DFT results

Formula  Space group  Theory  Mean polar LO phonon energy [meV]
AgAsO4  No. 15  r²SCAN  66
ZrS2  No. 186  r2SCAN+rVV10 and r2SCAN  39
Ti(IO3)4  No. 2  r²SCAN  57
NaSrAs  P-62m  r2SCAN+rVV10 and r2SCAN  23
Cu4SnP10  No. 160  r²SCAN  13
AgScCr2O8  No. 119  r²SCAN  48
14H-SiC  No. 156  r²SCAN  121
BaCaMgAs2  No. 36  r2SCAN+rVV10 and r2SCAN  23
CaCN2  No. 166  r²SCAN  59
BaCaMgSbP  No. 36  r2SCAN+rVV10 and r2SCAN  26
Sr4PdO6  No. 167  r²SCAN  48
Ba2Ti11O24  No. 1  r²SCAN  80
SrCu2GeSe4  Ama2  r²SCAN  20
GaAl3Sb4  No. 215  r2SCAN+rVV10 and r2SCAN  36
Ag2CuPO4  No. 1  r²SCAN  34
LaBiO3  No. 161  r²SCAN  61
SnGeSe4  No. 112  r2SCAN+rVV10 and r2SCAN  19
BaY2Se4  No. 62  r2SCAN+rVV10 and r2SCAN  27